One impact of a neutral 25 eV Ar atom on p(2×2)-reconstructed Si(100) (initially bare, buckled dimers) after an uptake of 13.5 F atoms nm⁻² (incident along the normal, aimed at a point 0.1 Å from the middle of the widest gap between the top atoms, on a line that passes 1.44 Å from F 0.5 Å below the top and 0.89 Å from Si 3.5 Å below the top, slab at 0 K) was studied in PBEsol on r2SCAN geometries (remark: not checked against measurements; a longer run might end differently; one trajectory, not a mean), where its ΔE from the pre-impact slab and free projectile to the relaxed slab and everything that left it, at rest equals 1.92 eV.